Within DFT-r2SCAN, Ba$_{5}$CaP$_{3}$ in P31m is found to have a net magnetic moment of 0.0 μB/atom.
Within DFT-r2SCAN, AlAs$_{4}$GaGeHg in P$\bar{4}$2$_{1}$m is found to have a net magnetic moment of 0.0 μB/atom.
SeSi in P6$_{3}$mc was studied in DFT-HSE06, where its net magnetic moment equals 0.0 μB/atom.
CuK$_{3}$O$_{3}$ in P$\bar{1}$ was studied in r2SCAN+U, where its net magnetic moment equals 0.0 μB/atom.
Within r2SCANh, Cu$_{2}$Se$_{4}$SiSn in P3$_{1}$21 is found to have a net magnetic moment of 0.0 μB/atom.
Co$_{2}$RbSb$_{2}$ in I4/mmm was studied in DFT-r2SCAN, where its net magnetic moment equals 0.0 μB/atom.
Within DFT-r2SCAN, B$_{22}$P$_{3}$S$_{4}$ in R$\bar{3}$m is found to have a net magnetic moment of 0.0 μB/atom.
Within r2SCAN+U, BiFe$_{4}$La$_{3}$O$_{12}$ in R3 is found to have a net magnetic moment of 0.0 μB/atom.